a free-standing ZrO$_{2}$ slab (parent phase: tetragonal P42/nmc, orientation: (100), cation layers: 8) (H$_{2}$O adsorbed on both surfaces at 2 per 37 Å² each, indexed to lattice parameters 3.6, 3.6 and 5.2 Å) was studied in r²SCAN+rVV10 (remark: not checked against measurements), where its surface stress σ$_{s}$ parallel to the 5.20 Å side of the cell (+ tensile, − compressive) equals -0.90 N/m, its surface stress ⊥ 5.20 Å cell edge (+ tensile, − compressive) equals 3.07 N/m and its surface shear stress magnitude along the 5.20 Å cell vector equals 0.55 N/m.